hydroxylated (-111) surface of monoclinic ZrO2 with 4.5 bridging OH groups per nm², surface Zr atom (bonded to 6 O, and to F of the adsorbate; 1.2 Å below the adsorbate-free surface's top heavy atom) beside reacted CF2 (split into CHFO (with OH from the slab, on Zr) and F (on Zr)), adsorbed at a surface density of 0.75 × 10¹⁴ per cm² | PBEsol ΔSCF on r2SCAN+rVV10 geometries (remark: its lab check passed, but had no case like this; its calibration, in a metal, may not carry over; other products may be lower; less sure for a transition metal in a compound) | core-level Zr 3d5/2 binding energy (from the vacuum level of the adsorbate-free surface, calibrated to one measured line) 186.06 eV